Simulation summary

hexagonal PdNi5(11-20) surface (space group P-6m2) (6.3 Å thick layer) was studied in DFT (r2SCAN), where its density of states N(E) averaged over approximately EF ± 0.2 eV equals 0.855 states/eV per atom, its degree of spin polarisation around EF equals -65.95 % and its maximum site-projected spin moment equals 0.967 μ_B.

Within DFT (PBEsol), cubic NbMnCoGa(110) surface (space group F-43m) (10.4 Å thick layer) is found to have a density of states N(E) averaged over approximately EF ± 0.2 eV of 0.647 states/eV per atom, a degree of spin polarisation around EF of -26.73 % and a maximum site-projected spin moment of 3.107 μ_B.

A neutral Al-on-Zn antisite (next to 2 Al, 2 Mo and 6 Zn) in Mo2Zn9Al3 (space group P-3m1) (42-atom cell, from the pure elements) was studied in hybrid DFT (HSE06) (remark: doubtful: it includes the strain energy of another functional's geometry), where its defect formation energy equals -0.02 eV.

Within r2SCAN+SOC, the (110) surface of PtAg (space group P4/nmm) (3.9 Å film) (remark: doubtful: it includes the strain energy of another functional's geometry) is found to have a surface energy σ of 1.62 J/m2.

Within mBEEF, rhombohedral Ga3AlP3Sb (space group R3m) (remark: doubtful: it includes the strain energy of another functional's geometry) is found to have an E_form of -0.41 eV per atom.

Within hybrid DFT (HSE06), the neutral oxygen interstitial (O_i) in rhombohedral In6PAs5 (space group R3) (supercell size: 24 atoms) is found to have a calculated largest spacing between adjacent energy levels near the Fermi level of 0.655 eV and a calculated highest occupied to lowest unoccupied eigenvalue gap of 0.655 eV.

Within DFT (r2SCAN), orthorhombic Zr4Pd2Bi5Sb (space group Fmm2) is found to have a mass density of 10.06 g cm⁻³, an avg. NN distance rNN of 2.981 angstrom, a cell length a of 8.112 angstrom, a lattice parameter b of 8.136 angstrom, a lattice parameter c of 17.45 angstrom and an average distance d_avg from Sb to the 5 nearest atoms of 3.068 angstrom.

Within HSE06+D3, a 2D sheet of monoclinic InSb5Se4Te5 (space group Cm) (1-layer slab) is found to have a calculated direct band gap of 1.088 eV.

Within DFT (r2SCAN), Mg2La4HgSn (space group Pmmm) is found to have an E_form of -0.44 eV per atom.

trigonal Y2ZrN3(10-10) surface (space group P-3m1) (11.6 Å thick layer) was studied in r2SCAN+SOC, where its vacuum work function equals 3.44 eV.

A neutral Sn-on-Te antisite in SnGeSeTe (space group Pm) (32-atom cell) was studied in AK13, where its calculated highest occupied to lowest unoccupied eigenvalue gap equals 0.000 eV.

orthorhombic magnesium orthosilicate(010) surface (space group Fddd) (11.6 Å thick layer) was studied in DFT (PBEsol), where its VBM depth below vacuum equals 7.28 eV.

orthorhombic Hf3NbCN2(010) surface (space group Imm2) (11.3 Å thick layer) was studied in DFT (PBEsol), where its surface energy σ equals 1.69 J/m2.

tetragonal CaTi2In4 (space group I4/mmm) was studied in DFT (LDA), where its E_form equals -0.34 eV per atom.

Within optPBE-vdW, V2Pd8As (space group P-1) is found to have a density of states N(E) averaged over approximately EF ± 0.4 eV of 0.841 states/eV per atom.

SrLa2Ir6Si6 (space group Fmmm) was studied in DFT (r2SCAN), where its volume per atom equals 17.7 Å^3/atom.

Within DFT (r2SCAN), cadmium at the zinc position (CdZn) in tetragonal zinc bromide (space group I-42d) (sublattice concentration 1/10) is found to have an energy of substitution of 0.16 eV.

A neutral copper antisite on the palladium site (CuPd) in tetragonal MgPd2Cu (space group P4/mmm) (supercell size: 32 atoms) was studied in BEEF-vdW, where its density of states N(E) averaged over approximately EF ± 0.4 eV equals 0.264 states/eV per atom.

A neutral selenium vacancy (VSe) (site 3 of 3) in monoclinic PdNb2Se6 (space group C2/m) (supercell size: 27 atoms) was studied in r2SCAN+rVV10, where its density of states N(E) averaged over approximately EF ± 0.4 eV equals 0.305 states/eV per atom.

Within DFT (PBEsol), a neutral germanium antisite on the silicon site (GeSi) in orthorhombic ordered Sn0.125Ge0.75Si0.125 (space group Amm2) (32-atom supercell, elemental reference states) is found to have a defect formation energy of -0.08 eV.

Within WC, a neutral phosphorus antisite on the magnesium site (PMg) in cubic MgAgP (space group F-43m) (supercell size: 24 atoms) (remark: doubtful) is found to have a net magnetic moment of the simulation cell (spin only) of 0.298 μ_B and a maximum site-projected spin moment of 0.094 μ_B.

rhombohedral WPt5(10-10) surface (space group R32) (5.5 Å thick layer) was studied in hybrid DFT (HSE06), where its density of states N(E) averaged over approximately EF ± 0.2 eV equals 0.534 states/eV per atom.

Within hybrid DFT (HSE06), the (010) surface of Pb5Se3Te2 (space group Immm) (6.3 Å film) is found to have a calculated direct band gap of 1.441 eV.

Experiment gives ZnS (F-43m) a longitudinal speed of sound of 5.36 km/s (sphalerite), a transverse speed of sound of 2.56 km/s (sphalerite, mean value for mineral) and a Debye temperature of 315 K (cubic, 300 K). zinc-blende ZnS (space group F-43m) was studied in PET-OMAD-S (machine-learned potential), where its speed of sound (longitudinal, polycrystalline) equals 5.342 km/s, its polycrystalline shear wave velocity equals 2.812 km/s and its θD from the mean sound velocity equals 349.5 K.

tetragonal V5Al3(100) surface (space group I-4m2) (7.4 Å thick layer) was studied in PET-OMAD-S (machine-learned potential), where its surface energy σ equals 2.19 J/m2.

Within DFT (r2SCAN), bismuth at the tin position (BiSn) in orthorhombic BeSnPAs (space group I212121) (sublattice concentration 1/10) is found to have a cell length a of 5.527 angstrom, a lattice parameter b of 5.528 angstrom, a lattice parameter c of 11.11 angstrom, an average distance from the dopant site to its 4 nearest neighbors of 2.728 angstrom and a change in average atomic volume of 0.923 %.

Within DFT (r2SCAN), tetragonal NbVAl2 (space group P4/mmm) is found to have a density of states N(E) averaged over approximately EF ± 0.4 eV of 0.606 states/eV per atom.

Within HISS, tetragonal Ga2PBi(110) surface (space group I-42d) (6.2 Å thick layer) is found to have a calculated direct band gap of 0.863 eV.

A neutral Ir vacancy (site 2 of 4) in ZrTa2Ir9 (space group P4/mmm) (24-atom cell, from the pure elements) was studied in DFT (PBEsol), where its defect formation energy equals 3.46 eV.

Within SCAN, trigonal Cd2ZnS2Se (space group P3m1) is found to have a calculated largest spacing between adjacent energy levels near the Fermi level of 1.034 eV and a calculated highest occupied to lowest unoccupied eigenvalue gap of 1.034 eV.

MgSc2Hf (space group R-3m) was studied in DFT (PBEsol), where its B0 equals 59 GPa.

A neutral calcium vacancy (VCa) in tetragonal Ca2MgAu (space group P4/mmm) (32-atom supercell, elemental reference states) was studied in hybrid DFT (HSE06) (remark: doubtful: it includes the strain energy of another functional's geometry), where its defect formation energy equals 1.21 eV.